At the optB88-vdW level, ReTcO6 (P4/mmm) shows a density of electronic states g(E) within roughly 0.2 eV on either side of the Fermi level of 0.266 states/eV per atom, a Voigt–Reuss–Hill shear modulus of 120.5 GPa, a modulus of elasticity (Hill average) of 307.7 GPa, a C11 of 382.3 GPa, a C12 of 250.6 GPa and a C13 of 50.84 GPa.
At the rev-vdW-DF2 level, TiPbS2Se2 (P3m1) (ε_biax = +0.75% in the (0001) plane) shows a density of electronic states g(E) within roughly 0.2 eV on either side of the Fermi level of 0.308 states/eV per atom.
According to DFT-PBEsol, YFe2Si2 (I4/mmm) has a density of electronic states g(E) within roughly 0.2 eV on either side of the Fermi level of 0.887 states/eV per atom, an orientationally averaged unscreened plasma frequency of 3.914 eV, an intraband plasma energy for polarisation parallel to the basal plane of 3.395 eV, a Drude plasma frequency for light polarized along c of 4.786 eV, a directionally averaged resistivity–mean free path product of 10.88 10⁻¹⁶ Ω m² and a product of resistivity and electron mean free path in the ab plane of 13.17 10⁻¹⁶ Ω m².
According to DFT-PBE, Pb2TiCrO6 (P4/mmm) has a density of electronic states g(E) within roughly 0.2 eV on either side of the Fermi level of 0.315 states/eV per atom, a spin polarisation near the Fermi level of 100 % and a largest local spin magnetic moment μ_spin of 1.955 μB.
According to vdW-DF, Ga4BiAs2Sb (Pmm2) (remark: doubtful) has a density of electronic states g(E) within roughly 0.2 eV on either side of the Fermi level of 0.042 states/eV per atom.
According to DFT-PBE, PtNi3Al4 (P4/mmm) has a density of electronic states g(E) within roughly 0.2 eV on either side of the Fermi level of 0.415 states/eV per atom.
At the DFT (LDA) level, TaNb3N4 (Pm) ([010] axis strained uniaxially by +0.5%) shows a density of electronic states g(E) within roughly 0.2 eV on either side of the Fermi level of 0.297 states/eV per atom.
At the DFT-PBE level, Nb2CO (P3m1) shows a density of electronic states g(E) within roughly 0.2 eV on either side of the Fermi level of 0.290 states/eV per atom, a Fermi velocity averaged over the Fermi surface of 2.775 10⁵ m/s, a Voigt–Reuss–Hill shear modulus of 43.68 GPa, a modulus of elasticity (Hill average) of 121.8 GPa, a C11 of 216.4 GPa and a C12 of 166.0 GPa.
According to DFT-PBE, MgLiSn (F-43m) ([111] axis strained uniaxially by +1%) has a density of electronic states g(E) within roughly 0.2 eV on either side of the Fermi level of 0.429 states/eV per atom and a Fermi velocity averaged over the Fermi surface of 8.347 10⁵ m/s.
At the r2SCAN+rVV10 level, a nanosheet of TaMoSe2S2 shows a density of electronic states g(E) within roughly 0.2 eV on either side of the Fermi level of 0.439 states/eV per atom.
At the r2SCAN+rVV10 level, 3R-NbS2 shows a density of electronic states g(E) within roughly 0.2 eV on either side of the Fermi level of 0.867 states/eV per atom and a Fermi velocity averaged over the Fermi surface of 2.303 10⁵ m/s.
At the DFT-r2SCAN level, NiCo2Si3 (P4/mmm) (keeping the RuCo2Si3 lattice) shows a density of electronic states g(E) within roughly 0.2 eV on either side of the Fermi level of 0.614 states/eV per atom.
According to DFT-r2SCAN, Ga3AlNAs3 (Cm) (remark: doubtful) has a density of electronic states g(E) within roughly 0.2 eV on either side of the Fermi level of 0.027 states/eV per atom.
According to DFT-r2SCAN, HfTa3C4 (C2/m) (ε_biax = +1% in the (100) plane) has a density of electronic states g(E) within roughly 0.2 eV on either side of the Fermi level of 0.285 states/eV per atom, an E_strained − E_unstrained of 4.488 meV per atom and a mean in-plane normal stress in the tension-positive convention of 6.259 GPa.
At the DFT-PBEsol level, B2 NiGa shows a density of electronic states g(E) within roughly 0.2 eV on either side of the Fermi level of 0.428 states/eV per atom and a Fermi velocity averaged over the Fermi surface of 7.319 10⁵ m/s.
According to rev-vdW-DF2, BiFeO2S (Pmm2) has a density of electronic states g(E) within roughly 0.2 eV on either side of the Fermi level of 0.505 states/eV per atom, a spin polarisation near the Fermi level of -18.51 % and a largest local spin magnetic moment μ_spin of 2.752 μB.
At the DFT-PBE level, Hf3P2S3 (P-62m) shows a density of electronic states g(E) within roughly 0.2 eV on either side of the Fermi level of 0.144 states/eV per atom.
At the PBE+D3(BJ) level, TiMoSSe3 (P3m1) (keeping the WMoSSe3 lattice) shows a density of electronic states g(E) within roughly 0.2 eV on either side of the Fermi level of 0.249 states/eV per atom.
At the DFT-r2SCAN level, Ru9Pt (P-6m2) (at 1.5 gigapascals) shows a density of electronic states g(E) within roughly 0.2 eV on either side of the Fermi level of 0.839 states/eV per atom.
According to revPBE, NiCuAl4 (Cmmm) has a density of electronic states g(E) within roughly 0.2 eV on either side of the Fermi level of 0.346 states/eV per atom.
At the DFT-r2SCAN level, MoH6 (Im-3m) (remark: doubtful) shows a density of electronic states g(E) within roughly 0.2 eV on either side of the Fermi level of 0.239 states/eV per atom.
According to DFT-r2SCAN, cubic LaCoO3 (Pm-3m) (at 7.5 GPa) has a density of electronic states g(E) within roughly 0.2 eV on either side of the Fermi level of 0.791 states/eV per atom and a spin polarisation near the Fermi level of -80.53 %.
According to PBE+D3, Li2Sn2C3 (R3m) (ε_biax = -0.8% in the (0001) plane) has a density of electronic states g(E) within roughly 0.2 eV on either side of the Fermi level of 0.312 states/eV per atom.
At the DFT-r2SCAN level, SrRuN2 (P4/nmm) shows a density of electronic states g(E) within roughly 0.2 eV on either side of the Fermi level of 0.512 states/eV per atom.